Computed values

DFT-r2SCAN gives Cu6Au5Sb (Immm) a mean imaginary part of the interband dielectric function from 800 to 2500 nm of 51.
DFT-r2SCAN gives β-Nb2N (P-31m) a mean imaginary part of the interband dielectric function from 800 to 2500 nm of 29.
DFT-r2SCAN predicts that FeIrZn (Imm2) has a mean imaginary part of the interband dielectric function from 800 to 2500 nm of 33.
DFT-r2SCAN gives IrPd3Sn4 (Pm) a mean imaginary part of the interband dielectric function from 800 to 2500 nm of 32.
DFT-r2SCAN predicts that Ti4NbRu5 (P4/mmm) has a mean imaginary part of the interband dielectric function from 800 to 2500 nm of 28.
DFT-r2SCAN predicts that TiPdGe (P-62m) has a mean imaginary part of the interband dielectric function from 800 to 2500 nm of 38.
DFT-r2SCAN predicts that Hf3NiIr2ZnAl2 (Amm2) has a mean imaginary part of the interband dielectric function from 800 to 2500 nm of 34.
DFT-r2SCAN predicts that ZrZn2Ga3 (Cmmm) has a mean imaginary part of the interband dielectric function from 800 to 2500 nm of 33.